Calculated properties

* potassium bismuth hafnium oxide (KBiHf₂O₆) in Amm2, No. 38, +3% (001) biaxial strain: GGA-PBE mean in-plane stress σ∥ (positive = tensile) 7.952 GPa